Simulation summary

| Crystal | Space group | Case | Theory | Remark | Result |
|---|---|---|---|---|---|
| interstitial O atom near the interface of a Si2N2O layer on Si(001) | - | 1.8 Å into the Si from interface 2, bonded to 2 Si at charge 0, bonded to 2 Si at charge -2 | TASK | one site in one model; a metastable level in HSE06; the same calculation in HSE06 missed its lab check | ε(-1/-2) − E_VBM, Si 0.50 eV |
| dissociation of adsorbed HCOOH into adsorbed COOH and H on the Ir(211) surface precovered with 1.6 MeCp ligands per nm² | - | 1.82 nm² cell | harmonic transition-state theory on RPBE//rev-vdW-DF2 | any barrier to entering the layer is left out | log10 of the probability of reaction per impinging gas molecule at 300 °C, provided the layer does not block it -2.8 |
| single He atom inserted into amorphous WSi2 | - | in one cell, at the most stable site, with nearby atoms Si 2.50, Si 2.50, Si 2.58, Si 2.59, Si 2.61, Si 2.62, Si 2.62, W 2.94, W 2.95, W 3.32, W 3.32, W 3.52 Å away, without zero-point energy | RPBE on rescaled r²SCAN geometries | not checked against measurements; a learned potential made the glass | lowest solution energy per atom vs. He gas 1.36 eV |
| wurtzite ZnO with Cd on 8.33% of the cation sites | - | (0001) film at -2% biaxial strain, one quasi-random Zn44Cd4O48 cell | PBEsol | not checked against measurements; the gap is narrow, which makes responses unsure | ε_11^S (static, ⊥ c) 10.36; static dielectric tensor component ε_33 at fixed strain 11.02 |
| baddeleyite-type HfO2 | - | Sc_Hf-Cu_i complex, net spin 0 μB at charge 0 and 1 μB at charge -1, in a metastable form at charge 0 | r2SCAN | one charge is never the lowest (negative U); this method missed its lab check | transition level ε(0/-1) measured from the VBM 4.30 eV; transition level ε(0/-1) measured down from the CBM 0.28 eV |
| substrate-free Hf0.5Zr0.5O2 film 8 cation layers thick, cut parallel to the (112) plane of the tetragonal P42/nmc crystal | - | indexed on a 3.6 × 3.6 × 5.2 Å cell, Hf and Zr in alternate planes, with 2 H2O taken up on each face per 37 Å² cell | r²SCAN+rVV10 | not checked against measurements; it may have no barrier to the lower form; sensitive to the arrangement of H; only metastable | mean metal–ligand bond distance ⟨d⟩ in metal layer 1 numbered from the termination with the higher vacuum level 2.099 angstrom; mean metal–ligand bond distance ⟨d⟩ in metal layer 2 numbered from the termination with the higher vacuum level 2.121 angstrom; mean metal–ligand bond distance ⟨d⟩ in metal layer 3 numbered from the termination with the higher vacuum level 2.144 angstrom; mean metal–ligand bond distance ⟨d⟩ in metal layer 4 numbered from the termination with the higher vacuum level 2.139 angstrom; mean metal–ligand bond distance ⟨d⟩ in metal layer 5 numbered from the termination with the higher vacuum level 2.142 angstrom; mean metal–ligand bond distance ⟨d⟩ in metal layer 6 numbered from the termination with the higher vacuum level 2.160 angstrom |
| cubic Al3InP4 | P-43m | W_In defect, an ordered alloy | r2SCAN | - | closest tungsten–phosphorus distance, charge state +2 2.36 angstrom; distance of the W atom from the lattice site, charge +2 0.01 angstrom; closest tungsten–phosphorus distance, charge state +1 2.39 angstrom; distance of the W atom from the lattice site, charge +1 0.01 angstrom; closest tungsten–phosphorus distance, charge state -1 2.37 angstrom; distance of the W atom from the lattice site, charge -1 0.00 angstrom |
| the aqueous cleavage of the Si-N bond of SiF3-NHCH3 (a cluster model of SiCN) by water (helped by H3PO4) | - | 3 further explicit waters, etchant at 1 mol/L, associative path | ωB97M-V/C-PCM//B3LYP-D4 | this method missed its lab check; no saddle was found, so a constrained structure stands in for it; in ωB97M-V/SMD it lies below a neighboring minimum, so is no barrier from that side | Gibbs free energy change at 25 °C from the separated reactants to transition state 1 (Si-O bond-forming step) 29.4 kJ mol⁻¹ |
| Rh(CH2CHCH2)(CO)2(ad) → Rh(CH2CHCH)(CO)2(ad) + H(ad) on Al/Rh-terminated RhAl(110) precovered with 15.8 × 10¹⁴ Al atoms/cm² | - | 1.01 nm² cell | optB88-vdW//rev-vdW-DF2 | the same calculation in rev-vdW-DF2 missed its lab check on clean surfaces' barriers; the surface itself rearranges; it binds differently on the clean surface | change in transition-state energy from the clean surface, with both energies relative to the gas 1.43 eV |
| tetragonal Al3Nb | I4/mmm | solute Mo atoms, rich limits set by the pure elements or spontaneous vacancies, ignoring other compounds | r2SCAN | this method missed its lab check; this route is in doubt | equilibrium E_a for Al-vacancy-assisted diffusion from the ground-state site, Nb-rich 3.56 eV; equilibrium activation energy Q for diffusion via Al vacancies in the Al-rich limit, measured from its lowest-energy site 6.77 eV |
| diamond-cubic Ge | Fd-3m | Ga on Ge's site next to a vacancy of Ge, in its lowest form at each charge | r2SCAN | - | relaxation volume of the defect with charge 0 -12.6 Å³; biaxial strain coefficient of the defect formation energy ((001) plane, tensile positive), lowest value over all orientations, charge state 0 56 meV/%; biaxial strain coefficient of the defect formation energy ((001) plane, tensile positive), highest value over all orientations, charge state 0 108 meV/%; lowest slope of formation energy vs. tensile strain among defect orientations, uniaxial stress along [110], charge 0 15 meV/%; maximum ∂E_form/∂ε over orientations, uniaxial tension along [110] with lateral relaxation, charge state 0 82 meV/% |
| bare W(110) surface | - | C atom (bonded to H, 2 C and Mo, and to W of the surface; C-C 1.43 Å, C-Mo 2.26 Å, C-surface W 2.45 Å) of intact adsorbed Mo(C6H6)2, coverage 0.88 per nm² | r²SCAN ΔSCF on r²SCAN+rVV10 geometries | its lab check passed, but had no case like this; partly dissociated, with a bond stretched by over 18% | C 1s BE (vs. E_F, one-point calibration to experiment) 284.88 eV |
| non-crystalline In-Ga oxide of metal composition In:Ga = 1:1 | - | O atom (bonded to 2 In and 1 Ga; 3.20 Å from the defect) at an O vacancy holding one H (charge +1; as H on metal; the missing O was bonded to 1 In and 2 Ga; nearest metals Ga at 1.9 Å, Ga at 1.9 Å, In at 2.4 Å, In at 3.4 Å and Ga at 3.5 Å) | r2SCAN | such values missed their lab check; a learned potential made the glass | ¹⁷O NMR quadrupolar coupling parameter C_Q 5.98 MHz; asymmetry η_Q of the quadrupole coupling tensor 0.39 |
| non-crystalline In-Ga oxide of metal composition In:Ga = 1:2 | - | O atom (neighbours In at 2.12 Å (which has 5 O), In at 2.12 Å (6 O), Ga at 2.13 Å (5 O), In at 2.20 Å (6 O)), defect-free, quenched sample 5, 1 eV broadening, energy scale calibrated to ZnO's measured peak | r²SCAN with a full core hole | such values missed their lab check; a learned potential made the glass | oxygen K-edge XAS onset (0.25 Mb cross-section threshold) 531.61 eV; centre of gravity of the oxygen K-edge X-ray absorption spectrum over 528–548 eV 538.55 eV; position of the 1st of 4 absorption peaks at the O K edge 533.0 eV; E_peak (O K-edge XAS, 2nd of 4 peaks) 535.8 eV; O K-edge absorption peak energy (3rd of 4 peaks) 537.8 eV; photon energy of the 4th of 4 absorption maxima at the oxygen K edge 540.5 eV |
| formation of SiBr3SiBrF2 from SiBr4 and SiF2 via gas-phase insertion | - | - | ωB97X-D3(BJ) | - | ΔS‡ (298 K, 1 bar, singlet path, vs. separated reactants) -160.3 J/(mol K); zero-point vibrational energy contribution to the enthalpy of activation from separated reactants along the singlet path 3.3 kJ mol⁻¹ |
| antiferrodistortive O3SrTi | - | Hg_Ti defect, charge -1, spin 1/2, about C1 symmetry, nucleus: Ti with 6 O at 1.86 to 2.03 Å, 3.95 Å from the atom with the most spin | r²SCAN on HSE06 geometries | this charge is never the stable one; some of the distortion may be the host's own; in a test radical the isotropic part was over 25% off the all-electron value | isotropic HFCC of titanium-47 -9.29 MHz; ⁴⁷Ti anisotropic hyperfine coupling b (A∥ = a + 2b) -1.64 MHz |